{"formula": "Ge3Rh4Sb", "sg": "Pm, no. 6", "xc": "r²SCAN", "states at the Fermi level [per eV per atom]": 0.30}
{"formula": "CrPd9Ga2", "sg": "P4/mmm", "xc": "r²SCAN", "plasma frequency [eV]": 3.00, "rms Fermi velocity [×10⁵ m/s]": 2.54, "resistivity times mean free path [×10⁻¹⁶ Ω m²]": 15.7, "lowest plasma frequency [eV]": 2.59, "highest plasma frequency [eV]": 3.18, "resistivity times mean free path along best axis [×10⁻¹⁶ Ω m²]": 14.4}
{"formula": "Ag2Cs2F6Pb", "sg": "C2/m, no. 12", "xc": "r²SCAN", "volume [Å³ per atom]": 21.2}
{"formula": "Rh3PdSi2", "sg": "Pmc21", "xc": "r²SCAN", "shear modulus [GPa]": 58.3, "Young's modulus [GPa]": 161, "Poisson ratio": 0.38, "density [g/cm³]": 9.67, "hydrostatic bulk modulus [GPa]": 208, "universal anisotropy index": 1.7}
{"formula": "HfMgMoO6", "sg": "P42nm, no. 102", "xc": "HSE06", "theoretical band gap [eV]": 3.08}
{"formula": "BaFe(CO3)2", "sg": "P-1", "xc": "r2SCAN+U", "net magnetic moment [μB per atom]": 0.00}
{"formula": "Cl6NpSnTl", "sg": "P-31c, no. 163", "case": "237Np Mössbauer spectrum", "xc": "r²SCAN", "isomer shift against NpAl2 (Np) [mm/s]": 30}
{"formula": "B3IrRh3", "sg": "R-3, no. 148", "xc": "r²SCAN", "resistivity times mean free path along worst axis [×10⁻¹⁶ Ω m²]": 17.1}
{"formula": "C10H14N3NaO5S", "sg": "P-1", "xc": "r2SCAN+rVV10 shifted to the HSE06 gap", "refractive index at 589 nm (at 49° from b)": 1.55, "refractive index at 589 nm (at 41° from b)": 1.84, "refractive index at 589 nm (at 34° from c)": 2.34}
{"formula": "As2Au2La", "sg": "I4/mmm, no. 139", "xc": "r²SCAN", "reflectance (450 nm) [%]": 49, "reflectance (550 nm) [%]": 53, "reflectance (633 nm) [%]": 52, "reflectance (650 nm) [%]": 52}
{"formula": "ReO3-type tungstic oxide", "xc": "r²SCAN", "mean Bader basin volume (W) [Å³]": 8.6, "mean Bader basin volume (O) [Å³]": 14.7}
{"formula": "LiDyS2", "sg": "R-3m", "xc": "r2SCAN shifted to the HSE06 gap", "remark": "4f levels left out", "onset of direct absorption at 1 per μm [eV]": 3.94, "theoretical onset above band gap [eV]": 1.10, "onset of direct absorption at 10 per μm [eV]": 3.98, "direct absorption at 589 nm [per μm]": 0.00, "efficiency of an ideal solar cell 0.5 μm thick by direct absorption [%]": 0.0}
{"formula": "Cr4RuIr", "sg": "F-43m", "xc": "r²SCAN", "mean Bader basin volume (Cr) [Å³]": 9.6, "mean Bader basin volume (Ru) [Å³]": 15.8, "mean Bader basin volume (Ir) [Å³]": 18.4}
{"formula": "Rh5RuY6", "sg": "Cmmm, no. 65", "xc": "r²SCAN", "colour CIELAB (L*)": 72, "colour CIELAB (a*)": 6, "colour CIELAB (b*)": 11, "colour CIELAB (C*)": 12}
{"formula": "scandium niobate", "sg": "Cmmm, no. 65", "xc": "r²SCAN", "electron density of states mass [m_e]": 1.1, "effective density of conduction states at 300 K [per cm³]": 3.1e+19, "distance to the next conduction band [eV]": 0.75, "hole mass [m_e]": 2.0, "hole density of states mass [m_e]": 2.0, "effective density of valence states at 300 K [per cm³]": 7.3e+19}
{"formula": "Sr2AuGe", "sg": "P21/m", "xc": "r²SCAN", "width of hyperbolic range [eV]": 0.10, "mean interband ε2 from 800 to 2500 nm": 13}